* wurtzite AlN alloyed with In and Lu at 8.33% and 8.33% of the cation sites, respectively, stress-free, one quasi-random Al40In4Lu4N48 cell: r2SCAN+rVV10 Q_Bader(Al), mean 2.50 e
* COH* → CO* + H* on Si-terminated HfSi(210) (b < c < a): optB88-vdW//rev-vdW-DF2 (remark: not checked against measurements) ΔE of reaction with adsorbates at infinite separation -0.76 eV
* clean (10-10) surface of AlN, O atom (bonded to C; one of 2 alike) of intact adsorbed W(CO)6, coverage 1.08 per nm²: HSE06 ΔSCF on r2SCAN+rVV10 geometries (remark: its lab check passed, but had no case like this; at best metastable, as a reacted form is lower; a bond of the surface opens) binding energy E_b of the oxygen 1s level with respect to the vacuum level of the surface without adsorbates (calibrated to one measured line) 537.01 eV
* hydrogen interstitial defect in amorphous In-Mg-Zn oxide of metal composition In:Mg:Zn = 3:1:2, mean over sites: DD-PBE0 (remark: a learned potential made the glass; leaves out levels buried in the valence band, so may be too shallow) Kohn-Sham eigenvalue of the occupied H state minus E_CBM (q = -1) -2.53 eV